First-principles data

Compound; Space group; Case; Theory; Remark; Electronic DOS in a window of about ±0.2 eV centered on the Fermi energy [states/eV per atom]
(10-10)-oriented intermetallic AgIn surface; P6/mmm; t_film = 13.1 Å; DFT (r2SCAN); doubtful; 0.374